According to G0W0@ωB97X-D3(BJ)//ωB97X-D3(BJ), gaseous SnH2(NCMe) (name: (acetonitrile)dihydridotin) (remark: not checked against measurements) has an EB of occupied level 2 (numbered from the HOMO, degenerate levels grouped) of 9.8 eV, an EB of occupied level 3 (numbered from the HOMO, degenerate levels grouped) of 13.4 eV, an EB of occupied level 4 (numbered from the HOMO, degenerate levels grouped) of 13.6 eV, an EB of occupied level 5 (numbered from the HOMO, degenerate levels grouped) of 13.8 eV, an EB of occupied level 6 (numbered from the HOMO, degenerate levels grouped) of 16.8 eV and an EB of occupied level 7 (numbered from the HOMO, degenerate levels grouped) of 17.1 eV.
According to G0W0@ωB97X-D3(BJ)//ωB97X-D3(BJ), gaseous InH2(NEt2) (name: (diethylamido)dihydridoindium) (remark: not checked against measurements) has an EB of occupied level 2 (numbered from the HOMO, degenerate levels grouped) of 10.5 eV, an EB of occupied level 3 (numbered from the HOMO, degenerate levels grouped) of 10.6 eV, an EB of occupied level 4 (numbered from the HOMO, degenerate levels grouped) of 12.0 eV, an EB of occupied level 5 (numbered from the HOMO, degenerate levels grouped) of 12.5 eV, an EB of occupied level 6 (numbered from the HOMO, degenerate levels grouped) of 13.1 eV and an EB of occupied level 7 (numbered from the HOMO, degenerate levels grouped) of 13.4 eV.
At the G0W0@ωB97X-D3(BJ)//ωB97X-D3(BJ) level, gaseous SnCl3I (name: trichloroiodotin) (remark: not checked against measurements) shows an EB of occupied level 2 (numbered from the HOMO, degenerate levels grouped) of 11.9 eV, an EB of occupied level 3 (numbered from the HOMO, degenerate levels grouped) of 12.2 eV, an EB of occupied level 4 (numbered from the HOMO, degenerate levels grouped) of 12.6 eV, an EB of occupied level 5 (numbered from the HOMO, degenerate levels grouped) of 13.6 eV, an EB of occupied level 6 (numbered from the HOMO, degenerate levels grouped) of 14.1 eV and an EB of occupied level 7 (numbered from the HOMO, degenerate levels grouped) of 17.2 eV.
According to G0W0@ωB97X-D3(BJ)//ωB97X-D3(BJ), gaseous TeCl(NCO) (name: chloro(isocyanato)tellurium) (remark: not checked against measurements) has an EB of occupied level 2 (numbered from the HOMO, degenerate levels grouped) of 11.8 eV, an EB of occupied level 3 (numbered from the HOMO, degenerate levels grouped) of 12.5 eV, an EB of occupied level 4 (numbered from the HOMO, degenerate levels grouped) of 12.9 eV, an EB of occupied level 5 (numbered from the HOMO, degenerate levels grouped) of 13.3 eV, an EB of occupied level 6 (numbered from the HOMO, degenerate levels grouped) of 16.1 eV and an EB of occupied level 7 (numbered from the HOMO, degenerate levels grouped) of 16.3 eV.